Computed values

Lu$_{2}$Au$_{2}$In (space group P4/mbm), after r2SCAN structural relaxation by PBEsol + Boltzmann transport with a constant mean free path (remark: the same calculation in r2SCAN missed its lab check; so anisotropic that a polycrystal's value can lie far from the mean) -> effective carrier density derived from the magnitude of the averaged Hall coefficient at 295 K 5.16 ×10²² cm⁻³, Hall mobility per nm of mean free path at 295 K 0.767 cm2/V·s
η-AuSn$_{4}$ (space group Ccce), r2SCAN-relaxed structure, c < a < b by HSE06 + Boltzmann transport with a constant mean free path (remark: the same calculation in r2SCAN missed its lab check) -> effective carrier density derived from the magnitude of the averaged Hall coefficient at 295 K 23.1 ×10²² cm⁻³, Hall mobility per nm of mean free path at 295 K 0.190 cm2/V·s
YPdIn (space group P-62m), after r2SCAN structural relaxation by r2SCAN + Boltzmann transport with a constant mean free path (remark: this method missed its lab check; may not be converged; so anisotropic that a polycrystal's value can lie far from the mean) -> effective carrier density derived from the magnitude of the averaged Hall coefficient at 295 K 2.52 ×10²² cm⁻³, Hall mobility per nm of mean free path at 295 K 1.57 cm2/V·s
BaIn$_{2}$ (space group Imma), crystal structure from r²SCAN, cell edges a, b, c in order of increasing length by HSE06 + Boltzmann transport with a constant mean free path (remark: the same calculation in r2SCAN missed its lab check) -> effective carrier density derived from the magnitude of the averaged Hall coefficient at 295 K 0.673 ×10²² cm⁻³, Hall mobility per nm of mean free path at 295 K 1.40 cm2/V·s
NbPtSi (space group Pnma), DFT-r2SCAN optimised structure, b$_{0}$ < a$_{0}$ < c$_{0}$ by HSE06 + Boltzmann transport with a constant mean free path (remark: the same calculation in r2SCAN missed its lab check) -> effective carrier density derived from the magnitude of the averaged Hall coefficient at 295 K 1.45 ×10²² cm⁻³, Hall mobility per nm of mean free path at 295 K 2.05 cm2/V·s
LiTl (space group Pm-3m), after r2SCAN structural relaxation by HSE06 + Boltzmann transport with a constant mean free path (remark: the same calculation in r2SCAN missed its lab check) -> effective carrier density derived from the magnitude of the averaged Hall coefficient at 295 K 59.0 ×10²² cm⁻³, Hall mobility per nm of mean free path at 295 K 0.121 cm2/V·s
ZrGa$_{2}$ (space group Cmmm), r2SCAN-relaxed structure, a < c < b by r2SCAN + SOC + Boltzmann transport with a constant mean free path (remark: the same calculation in r2SCAN missed its lab check) -> effective carrier density derived from the magnitude of the averaged Hall coefficient at 295 K 1.54 ×10²² cm⁻³, Hall mobility per nm of mean free path at 295 K 2.21 cm2/V·s
Lu$_{2}$Ni$_{2}$In (space group Cmmm), r2SCAN-relaxed structure, c < a < b by LAK + Boltzmann transport with a constant mean free path (remark: the same calculation in r2SCAN missed its lab check; so anisotropic that a polycrystal's value can lie far from the mean) -> effective carrier density derived from the magnitude of the averaged Hall coefficient at 295 K 5.21 ×10²² cm⁻³, Hall mobility per nm of mean free path at 295 K 0.912 cm2/V·s
Y5Al3C4 (space group P4/mbm), r2SCAN structure by LAK + Boltzmann transport with a constant mean free path (remark: the same calculation in r2SCAN missed its lab check) -> effective carrier density derived from the magnitude of the averaged Hall coefficient at 295 K 0.805 ×10²² cm⁻³, Hall mobility per nm of mean free path at 295 K 2.35 cm2/V·s
CaNi$_{2}$Si$_{2}$ (space group I4/mmm), after r2SCAN structural relaxation by r2SCAN + Boltzmann transport with a constant mean free path (remark: this method missed its lab check; the bands' parts of the mean Hall coefficient nearly cancel, so unequal scattering could change even its sign) -> effective carrier density derived from the magnitude of the averaged Hall coefficient at 295 K 13.6 ×10²² cm⁻³, Hall mobility per nm of mean free path at 295 K 0.487 cm2/V·s
RhIn$_{3}$ (space group P4$_{2}$/mnm), after r2SCAN structural relaxation by LAK + Boltzmann transport with a constant mean free path (remark: the same calculation in r2SCAN missed its lab check) -> effective carrier density derived from the magnitude of the averaged Hall coefficient at 295 K 2.01 ×10²² cm⁻³, Hall mobility per nm of mean free path at 295 K 0.754 cm2/V·s
HfRuP (space group P-62m), r2SCAN structure by LAK + Boltzmann transport with a constant mean free path (remark: the same calculation in r2SCAN missed its lab check; so anisotropic that a polycrystal's value can lie far from the mean) -> effective carrier density derived from the magnitude of the averaged Hall coefficient at 295 K 0.927 ×10²² cm⁻³, Hall mobility per nm of mean free path at 295 K 4.16 cm2/V·s
RhGa$_{3}$ (space group Cmcm), r2SCAN-relaxed structure, a < c < b by PBEsol + Boltzmann transport with a constant mean free path (remark: the same calculation in r2SCAN missed its lab check) -> effective carrier density derived from the magnitude of the averaged Hall coefficient at 295 K 2.65 ×10²² cm⁻³, Hall mobility per nm of mean free path at 295 K 1.50 cm2/V·s
molybdenum tetraphosphide (space group C2/c), r2SCAN-relaxed structure, a < c < b by LAK + Boltzmann transport with a constant mean free path (remark: the same calculation in r2SCAN missed its lab check; its Fermi surface is small, so slight doping could change this greatly) -> effective carrier density derived from the magnitude of the averaged Hall coefficient at 295 K 0.0538 ×10²² cm⁻³, Hall mobility per nm of mean free path at 295 K 3.29 cm2/V·s
MoZn7 (space group Fm-3m), r2SCAN structure by r2SCAN + Boltzmann transport with a constant mean free path (remark: this method missed its lab check) -> effective carrier density derived from the magnitude of the averaged Hall coefficient at 295 K 2.39 ×10²² cm⁻³, Hall mobility per nm of mean free path at 295 K 1.59 cm2/V·s
HfSiTe (space group P4/nmm), r2SCAN structure by r2SCAN + SOC + Boltzmann transport with a constant mean free path (remark: the same calculation in r2SCAN missed its lab check; without dispersion, so weakly bound layers or chains may lie too far apart; so anisotropic that a polycrystal's value can lie far from the mean) -> effective carrier density derived from the magnitude of the averaged Hall coefficient at 295 K 1.09 ×10²² cm⁻³, Hall mobility per nm of mean free path at 295 K 1.97 cm2/V·s
La$_{3}$Pt$_{2}$ (space group R-3), after r2SCAN structural relaxation by r2SCAN + SOC + Boltzmann transport with a constant mean free path (remark: the same calculation in r2SCAN missed its lab check; the mean Hall coefficient's sign depends on the scattering that is assumed) -> effective carrier density derived from the magnitude of the averaged Hall coefficient at 295 K 1.17 ×10²² cm⁻³, Hall mobility per nm of mean free path at 295 K 1.48 cm2/V·s
L21 AgAuZn$_{2}$, after r2SCAN structural relaxation by HSE06 + Boltzmann transport with a constant mean free path (remark: the same calculation in r2SCAN missed its lab check) -> effective carrier density derived from the magnitude of the averaged Hall coefficient at 295 K 11.7 ×10²² cm⁻³, Hall mobility per nm of mean free path at 295 K 0.625 cm2/V·s
SrIn$_{4}$ (space group I4/mmm), after r2SCAN structural relaxation by LAK + Boltzmann transport with a constant mean free path (remark: the same calculation in r2SCAN missed its lab check; so anisotropic that a polycrystal's value can lie far from the mean) -> effective carrier density derived from the magnitude of the averaged Hall coefficient at 295 K 0.648 ×10²² cm⁻³, Hall mobility per nm of mean free path at 295 K 3.41 cm2/V·s
Li$_{2}$AuBi (space group F-43m), after r2SCAN structural relaxation by r2SCAN + Boltzmann transport with a constant mean free path (remark: this method missed its lab check; the lattice has imaginary phonons at 295 K in one or more functionals; the bands' parts of the mean Hall coefficient nearly cancel, so unequal scattering could change even its sign) -> effective carrier density derived from the magnitude of the averaged Hall coefficient at 295 K 0.788 ×10²² cm⁻³, Hall mobility per nm of mean free path at 295 K 2.03 cm2/V·s
Ta3Al2C (space group P4132), r2SCAN structure by r2SCAN + SOC + Boltzmann transport with a constant mean free path (remark: the same calculation in r2SCAN missed its lab check) -> effective carrier density derived from the magnitude of the averaged Hall coefficient at 295 K 0.377 ×10²² cm⁻³, Hall mobility per nm of mean free path at 295 K 4.35 cm2/V·s
LaPdSb$_{2}$ (space group P4/nmm), after r2SCAN structural relaxation by LAK + Boltzmann transport with a constant mean free path (remark: the same calculation in r2SCAN missed its lab check; without dispersion, so weakly bound layers or chains may lie too far apart; the mean Hall coefficient's sign depends on the scattering that is assumed; so anisotropic that a polycrystal's value can lie far from the mean) -> effective carrier density derived from the magnitude of the averaged Hall coefficient at 295 K 1.23 ×10²² cm⁻³, Hall mobility per nm of mean free path at 295 K 2.74 cm2/V·s
CaNiGeH (space group P4/nmm), r2SCAN structure by PBEsol + Boltzmann transport with a constant mean free path (remark: the same calculation in r2SCAN missed its lab check; so anisotropic that a polycrystal's value can lie far from the mean) -> effective carrier density derived from the magnitude of the averaged Hall coefficient at 295 K 2.27 ×10²² cm⁻³, Hall mobility per nm of mean free path at 295 K 1.81 cm2/V·s
Y$_{3}$Ni$_{4}$B$_{4}$C$_{3}$ (space group I4/mmm), after r2SCAN structural relaxation by r2SCAN + SOC + Boltzmann transport with a constant mean free path (remark: the same calculation in r2SCAN missed its lab check) -> effective carrier density derived from the magnitude of the averaged Hall coefficient at 295 K 0.963 ×10²² cm⁻³, Hall mobility per nm of mean free path at 295 K 3.14 cm2/V·s
cubic perovskite BaNbO$_{3}$ (space group Pm-3m), after r2SCAN structural relaxation by HSE06 + Boltzmann transport with a constant mean free path (remark: the same calculation in r2SCAN missed its lab check) -> effective carrier density derived from the magnitude of the averaged Hall coefficient at 295 K 1.93 ×10²² cm⁻³, Hall mobility per nm of mean free path at 295 K 2.12 cm2/V·s
Mg$_{3}$Au (space group P6$_{3}$/mmc), after r2SCAN structural relaxation by r2SCAN + Boltzmann transport with a constant mean free path (remark: this method missed its lab check) -> effective carrier density derived from the magnitude of the averaged Hall coefficient at 295 K 2.39 ×10²² cm⁻³, Hall mobility per nm of mean free path at 295 K 1.76 cm2/V·s
KRh$_{2}$As$_{2}$ (space group I4/mmm), after r2SCAN structural relaxation by r2SCAN + SOC + Boltzmann transport with a constant mean free path (remark: the same calculation in r2SCAN missed its lab check; so anisotropic that a polycrystal's value can lie far from the mean) -> effective carrier density derived from the magnitude of the averaged Hall coefficient at 295 K 0.863 ×10²² cm⁻³, Hall mobility per nm of mean free path at 295 K 2.89 cm2/V·s